DFT results

rev-vdW-DF2 predicts that PH3 adsorbed on the Al/Cu-terminated (101) surface of θ-CuAl2 has a d_min(P–Cu), adsorbate P to surface Cu of 2.27 Å and a longest P-H bond length in the adsorbate of 1.43 Å.